PET-OMAD-S (machine-learned potential) predicts that As substituting for Ge in GeSi3 (R3m) (1 in 7) has a substitutional energy of 0.34 eV. DFT-PBE predicts that AlCu2InO4 (Pnnm, No. 58) has a volume per atom of 12.2 Å³/atom.